DFT results

monoclinic AmBr2 (space group P21/c) by HISS -> computed E_g 3.00 eV
hexagonal GaAuHf (space group P-62m), using the HfRhGa cell parameters by MACE-MPA-0 (machine-learned potential) -> c44 104.0 GPa, VRH Poisson's ratio 0.366, polycrystalline longitudinal elastic wave velocity v_l 4.639 km/s, transverse elastic wave velocity in the polycrystal 2.130 km/s, Debye temperature derived from elastic moduli 279.3 K